Calculated properties

Q: What does LAK on r2SCAN geometries give for an O atom (bonded to 2 In and 1 Zn; 2.97 Å from the defect) at interstitial H (charge -1; as H on metal; nearest metals Zn at 1.6 Å, In at 1.9 Å, Zn at 2.6 Å, Ga at 3.0 Å and In at 3.3 Å) in InGaZnO₄ in the amorphous state (remark: such values missed their lab check; a learned potential made the glass; usually not the lowest form at this charge)?
A: The NQCC C_Q for ¹⁷O is 4.54 MHz.